Simulation summary

At the HSE06 level, ordered ScIn₀.₅Ga₀.₅O₃ (P-3m1, No. 164) shows a theoretical lowest direct band-gap energy E_dir of 3.560 eV.

According to PBEsol, Sr2TiMnO6 (P4/mmm) (+0.8% biaxial strain in the (001) plane) (remark: not the ground state) has an out-of-plane strain ε_⊥ for the (001) orientation of -0.472 %.

At the PBE+D3(BJ) level, ordered W₀.₇₅Mo₀.₂₅Se₂ (Imm2, No. 44) ((001) in-plane biaxial strain of -1%) shows a theoretical lowest direct band-gap energy E_dir of 1.161 eV.

According to SCAN, Zr₃GeO₈ (Amm2, No. 38) (remark: doubtful) has a directionally averaged hole effective mass (harmonic mean) of 1.783 m_0.

According to RPBE, zinc-blende CuCl (F-43m) (+1% uniaxial strain along [001]) has an energy difference ΔE with respect to the unstrained lattice of 0.093 meV/atom and an axial stress under uniaxial loading (tensile positive) of 0.165 GPa.

At the PBEsol level, TaHfC₂ (P4/mmm, No. 123) shows a Debye temperature from elastic constants of 577.6 K.

At the r2SCAN level, ordered Mg₀.₂₅Cd₀.₅Zn₀.₂₅Te (Cm, No. 8) (shear strain of +3% between the [100] and [010] directions) shows a directionally averaged hole effective mass (harmonic mean) of 0.280 m_0, an energy difference ΔE with respect to the unstrained lattice of 1.114 meV/atom and a shear stress of 0.359 GPa.

At the PBEsol level, YAlSi₂O₇ (C2, No. 5) shows a mean distance between the aluminum site and the 6 closest atoms of 1.938 Å.

According to PBEsol, Ni₂SnBi (P-6m2, No. 187) (16 GPa) has a DOS within ~0.4 eV of E_F of 0.465 states/eV per atom.

According to PBEsol, LaAg (Pm-3m, No. 221) (constrained to the ScAg lattice) has an average nearest-neighbor distance of 2.928 Å and a mean distance between the lanthanum site and the 8 closest atoms of 2.928 Å.

According to PBEsol, L12 NiPt₃ (Pm-3m, No. 221) has a unit-cell edge length a of 3.825 Å, a theoretical density of 19.11 g/cc and an average nearest-neighbor distance of 2.704 Å.

According to WC, MnSe2O6 (P21/c) (+3% uniaxial strain along [001]) has a magnetic moment of 0.33 μB per atom.

At the PBE level, FeTe (Fm-3m, No. 225) (remark: not the ground state) shows a magnetic moment of 1.29 μB per atom.

According to PBEsol, Li₂MnSiO₄ (Fmm2, No. 42) has a unit-cell edge length a of 6.238 Å, a length of lattice vector b of 6.248 Å, a c-axis lattice parameter of 8.500 Å, a theoretical density of 3.226 g/cc and an average nearest-neighbor distance of 1.774 Å.

According to PET-OMat-S (machine-learned potential), MnRhB₂P₂ (Pm, No. 6) has an incompressibility of 190 GPa.

According to EAM (force field), CoNi2Cu (R3m) has a cell volume per atom of 11.2 Å3/atom.

At the CHGNet 0.3.0 (machine-learned potential) level, a 2D form of Bi₂Se₂Te (isotropic in-plane strain of +0.8%) (remark: without LO-TO splitting) shows an ω_max(Γ) of 98 cm^-1.

At the PET-MAD-S 1.6+D3(BJ) (machine-learned potential) level, Si₂N₂O (Cmc2₁, No. 36) (under uniaxial strain of +1.2% in the [100] direction) shows an energy difference ΔE with respect to the unstrained lattice of 1.494 meV/atom and an axial stress under uniaxial loading (tensile positive) of 3.361 GPa.

At the r2SCAN level, Si₂C₃ (R-3m, No. 166) shows a DOS within ~0.2 eV of E_F of 0.184 states/eV per atom.

At the PBE level, Ti₂W₂AlC₃ (P3m1, No. 156) shows a cell volume per atom of 12.0 Å3/atom.

According to PBEsol, BaCaTi2O6 (Imm2) has a theoretical lowest direct band-gap energy E_dir of 2.274 eV.

At the PBE level, Co₂FeIn (P4/mmm, No. 123) (constrained to the Co₂FeAl lattice) shows an average electron speed at the Fermi level of 4.672 10⁵ m/s and a maximum local spin moment of 2.717 Bohr magnetons.

Experimentally, NbO2 (I41/a) at ambient pressure has a band gap of 0.88 eV. At the PBEsol level, rutile NbO₂ (8 GPa) shows a theoretical energy band gap of 0.00 eV.

At the r2SCAN level, NbWMo (P3m1, No. 156) (4 GPa) shows a unit-cell edge length a of 4.503 Å, a c-axis lattice parameter of 2.763 Å, a theoretical density of 12.75 g/cc, an average nearest-neighbor distance of 2.750 Å, a minimum distance from Mo to its nearest neighbors of 2.749 Å and a maximum first-shell bond length around molybdenum of 2.763 Å.

According to rev-vdW-DF2, Al2Ge4O11 (P-1) has a directionally averaged hole effective mass (harmonic mean) of 3.216 m_0.

According to RPBE, Li₂BiNbO₆ (R3, No. 146) (remark: doubtful: it includes the strain energy of another functional's geometry) has a formation enthalpy of -1.73 eV per atom.

According to PET-OMat-S (machine-learned potential), ordered Hf₀.₂Ti₀.₈N (I4/m, No. 87) has a frequency of the lowest Γ-point optical mode (negative values denote imaginary frequencies) of 156.6 cm^-1.

At the PBE level, BeCr₃Al₉ (P6₃/mmc, No. 194) shows a cell volume per atom of 14.5 Å3/atom.

According to HSEsol, a 2D form of Hf₂TiSnS₈ (+1% in-plane uniaxial strain perpendicular to the shortest lattice vector) has an EA of 5.55 eV.

At the LDA level, ordered Si₀.₅Ge₀.₂₅Sn₀.₂₅ (Cm, No. 8) ([100] axis strained by -3.6%, remaining dimensions unchanged) shows a DOS within ~0.4 eV of E_F of 0.134 states/eV per atom, an energy difference ΔE with respect to the unstrained lattice of 14.28 meV/atom and an axial stress under uniaxial loading (tensile positive) of -5.436 GPa.

At the LDA level, In₂Ga₃As₃Bi₂ (R3m, No. 160) shows a DOS within ~0.2 eV of E_F of 0.171 states/eV per atom.

At the LDA level, FePtPdNi (P2/m, No. 10) (under uniaxial strain of +3% in the [100] direction) shows a magnetic moment of 1.06 μB per atom.